DFT results

Calculations on monoclinic TiWGe2Si2 (C2, monoclinic) with HSEsol yield an average DOS within approximately ±0.2 eV of the Fermi level of 0.210 states/eV per atom.
With v2-sregTM, we obtain for V2WMo (Fm-3m) an average DOS within approximately ±0.2 eV of the Fermi level of 0.788 states/eV per atom and an average Fermi velocity of 5.785 10⁵ m/s.
With DFT-r2SCAN, we obtain for tetragonal YCo2SiP (I4mm, tetragonal) an average DOS within approximately ±0.2 eV of the Fermi level of 0.419 states/eV per atom, a spin polarisation in the vicinity of the Fermi level of 16.31 % and a maximum site-projected spin moment of 0.730 Bohr magnetons.
Calculations on Ca3PdAs4 (Immm) with BEEF-vdW (remark: doubtful) yield an average DOS within approximately ±0.2 eV of the Fermi level of 0.312 states/eV per atom.
Calculations on tetragonal Ti2Ni (I4/mcm, tetragonal) with r²SCAN+SOC yield an average DOS within approximately ±0.2 eV of the Fermi level of 1.350 states/eV per atom.
With LAK, we obtain for tetragonal ScPdCuGe2 (I-4m2, tetragonal) an average DOS within approximately ±0.2 eV of the Fermi level of 0.331 states/eV per atom.
Calculations on ε1-Cu3Ge (Pmmn) with r²SCAN+D3(BJ)-ATM yield an average DOS within approximately ±0.2 eV of the Fermi level of 0.262 states/eV per atom.
With r²SCAN+SOC, we obtain for orthorhombic ZrRhPdAg (Pmmm, orthorhombic) an average DOS within approximately ±0.2 eV of the Fermi level of 0.200 states/eV per atom and an average Fermi velocity of 4.163 10⁵ m/s.
With DFT-r2SCAN, we obtain for Cu3Ni3Sn2 (Fmmm) (+1.5% biaxial strain in the (100) plane) an average DOS within approximately ±0.2 eV of the Fermi level of 0.547 states/eV per atom and a mean in-plane stress (negative in compression) of 1.621 GPa.
With DFT-PBEsol, we obtain for L12 PtPd3 (-2% equibiaxial strain in (001)) an average DOS within approximately ±0.2 eV of the Fermi level of 1.833 states/eV per atom, an energy relative to the unstrained structure of 8.091 meV per atom and a mean in-plane stress (negative in compression) of -4.757 GPa.
Calculations on MgCu2ZnGa2 (P-3m1) (on the lattice of MgIr2ZnGa2) with DFT-HSE06 yield an average DOS within approximately ±0.2 eV of the Fermi level of 0.242 states/eV per atom.
Calculations on NbCu2Pt (P4/mmm) (on the lattice of NbRu2Pt) with LAK yield an average DOS within approximately ±0.2 eV of the Fermi level of 1.238 states/eV per atom and an average Fermi velocity of 2.832 10⁵ m/s.
With DFT-r2SCAN, we obtain for trigonal TiNbAlC (P-3m1, trigonal) an average DOS within approximately ±0.2 eV of the Fermi level of 0.285 states/eV per atom.
With DFT-HSE06, we obtain for Ca2Pd3Ag (R-3m) an average DOS within approximately ±0.2 eV of the Fermi level of 0.306 states/eV per atom.
With v2-sregTM, we obtain for tetragonal Ag5Al (P4/mmm, tetragonal) (under uniaxial strain of +1.5% in the [100] direction) an average DOS within approximately ±0.2 eV of the Fermi level of 0.287 states/eV per atom.
With AM05, we obtain for trigonal Ni2In3 (P-3m1, trigonal) (under uniaxial strain of -1.6% in the [11-20] direction) an average DOS within approximately ±0.2 eV of the Fermi level of 0.333 states/eV per atom.